Simulation summary

Formula; Space group; System; Functional; Remark; Result; measured
(110) orthorhombic Ta2SbO6F surface; Imma, #74; -; band alignment in G0W0 (on r2SCAN's bands); the crystal distorts in a learned potential; "ionisation energy by G0W0 8.16 eV; electron affinity by G0W0 4.55 eV; margin for making hydrogen at pH 7 by G0W0 -0.53 eV; margin for making oxygen at pH 7 by G0W0 2.91 eV; limiting margin for splitting neutral water by G0W0 at the most stable face -0.53 eV"; -
(112) tetragonal Bi2O2Te surface; I4/mmm, #139; -; band alignment in G0W0 (on r2SCAN's bands); -; "ionisation energy by G0W0 5.01 eV; electron affinity by G0W0 at the most stable face 4.51 eV"; -
(100) orthorhombic Be2MgTe3 surface; Cmc21, #36; -; band alignment in G0W0 (on r2SCAN's bands); -; "ionisation energy by G0W0 6.65 eV; electron affinity by G0W0 at the most stable face 2.90 eV"; -
(110) orthorhombic LiSi2N3 surface; Cmc21, #36; atoms: as cut; band alignment in G0W0 (on r2SCAN's bands); -; "ionisation energy by G0W0 6.88 eV; electron affinity by G0W0 -0.55 eV"; -
(100) orthorhombic Tl2Li2GeTe4 surface; Fmm2, #42; -; band alignment in G0W0 (on r2SCAN's bands); -; "ionisation energy by G0W0 5.45 eV; electron affinity by G0W0 at the most stable face 4.14 eV"; -
BiInO3; Pna21; (110) surface; band alignment in G0W0 (on r2SCAN's bands); "about 0.7 eV more on a face of like energy; a learned potential puts a cut that couldn't be used 0.13 J/m² lower"; "ionisation energy by G0W0 6.43 eV; electron affinity by G0W0 2.04 eV; barrier for holes from GaAs by G0W0 at the most stable face 0.69 eV; limiting barrier from GaAs by G0W0 0.69 eV"; -
(0001) trigonal Bi2Sr2Te5 surface; P-3m1, #164; -; band alignment in G0W0 (on r2SCAN's bands); -; "ionisation energy by G0W0 5.83 eV; electron affinity by G0W0 4.74 eV; barrier for holes from silicon by G0W0 at the most stable face -0.10 eV; limiting barrier from silicon by G0W0 -0.12 eV; barrier for electrons from silicon by G0W0 at the most stable face -0.12 eV"; -
(310) tetragonal ordered Ba0.75Ca0.25ZrO3 surface; I4mm, #107; -; band alignment in G0W0 (on r2SCAN's bands); -; "ionisation energy by G0W0 6.41 eV; electron affinity by G0W0 1.15 eV"; -
(001) scheelite-type MoSrO4 surface; -; -; band alignment in G0W0 (on r2SCAN's bands); -; "ionisation energy by G0W0 8.65 eV; electron affinity by G0W0 at the most stable face 2.47 eV"; -
PrBi2O4Cl; P4/mmm; (001) surface; band alignment in G0W0 (on r2SCAN's bands); 4f levels left out; "ionisation energy by G0W0 8.00 eV; electron affinity by G0W0 5.41 eV; barrier for holes from CdTe by G0W0 at the most stable face 1.71 eV; limiting barrier from CdTe by G0W0 -0.92 eV; barrier for electrons from CdTe by G0W0 at the most stable face -0.92 eV"; -
Bi3AsTe6; R3m; (0001) surface; band alignment in G0W0 (on r2SCAN's bands); from the mean of two unlike faces; "ionisation energy by G0W0 5.34 eV; electron affinity by G0W0 4.83 eV; barrier for holes from silicon by G0W0 at the most stable face -0.60 eV; limiting barrier from silicon by G0W0 -0.60 eV; barrier for electrons from silicon by G0W0 at the most stable face -0.21 eV"; -
(110) tetragonal SiSe2 surface; I-42d, #122; atoms: as cut; band alignment in G0W0 (on r2SCAN's bands); -; "ionisation energy by G0W0 7.33 eV; electron affinity by G0W0 3.43 eV"; -
BaMg2Sb2; P-3m1; (10-11) surface; band alignment in G0W0 (on r2SCAN's bands); -; "ionisation energy by G0W0 4.51 eV; electron affinity by G0W0 at the most stable face 2.79 eV"; -
(001) tetragonal Hg2Tl5I4Br5 surface; I4/mcm, #140; -; band alignment in G0W0 (on r2SCAN's bands); -; "ionisation energy by G0W0 6.80 eV; electron affinity by G0W0 at the most stable face 3.29 eV"; -
(001) monoclinic AlGa2AsSe3 surface; Cm, #8; -; band alignment in G0W0 (on r2SCAN's bands); from the mean of two faces 0.7 eV apart; "ionisation energy by G0W0 6.53 eV; electron affinity by G0W0 4.76 eV"; -
(312) tetragonal ordered Mg0.2Zn0.8Te surface; I-4, #82; against: ZnTe; band alignment in G0W0 (on r2SCAN's bands); -; "ionisation energy by G0W0 6.38 eV; electron affinity by G0W0 3.53 eV; barrier for electrons from ZnTe by G0W0 0.01 eV; barrier for holes from ZnTe by G0W0 0.19 eV; limiting barrier from ZnTe by G0W0 0.01 eV"; -
(001) tetragonal MoGa2O6 surface; P42/mnm, #136; -; band alignment in G0W0 (on r2SCAN's bands); -; "ionisation energy by G0W0 6.47 eV; electron affinity by G0W0 4.44 eV"; -
RuGa2; Fddd; (111) surface; band alignment in G0W0 (on r2SCAN's bands); -; "ionisation energy by G0W0 4.57 eV; electron affinity by G0W0 4.01 eV"; -
(0001) rhombohedral ErTlTe2 surface; R-3m, #166; -; band alignment in G0W0 (on r2SCAN's bands); 4f levels left out; "ionisation energy by G0W0 3.96 eV; electron affinity by G0W0 at the most stable face 2.52 eV"; -
Zn4SeS3; P-43m; (110) surface; band alignment in G0W0 (on r2SCAN's bands); -; "ionisation energy by G0W0 7.19 eV; electron affinity by G0W0 3.80 eV; margin for making hydrogen at pH 7 by G0W0 0.23 eV; margin for making oxygen at pH 7 by G0W0 1.94 eV; limiting margin for splitting neutral water by G0W0 at the most stable face 0.23 eV"; -
(11-20) 8H-SiC surface; P63mc, #186; -; band alignment in G0W0 (on r2SCAN's bands); -; ionisation energy by G0W0 7.06 eV; SiC (cubic, F-43m): ionisation energy = 7 eV (photoemission threshold)
(0001) trigonal Bi4GeSe7 surface; P-3m1, #164; -; band alignment in G0W0 (on r2SCAN's bands); -; "ionisation energy by G0W0 6.16 eV; electron affinity by G0W0 at the most stable face 5.25 eV"; -
SrSnGeO5; C2/c; (100) surface; band alignment in G0W0 (on r2SCAN's bands); -; "ionisation energy by G0W0 8.61 eV; electron affinity by G0W0 at the most stable face 3.36 eV"; -
(001) monoclinic BiS2 surface; C2/m, #12; -; band alignment in G0W0 (on r2SCAN's bands); -; "ionisation energy by G0W0 5.74 eV; electron affinity by G0W0 4.01 eV"; -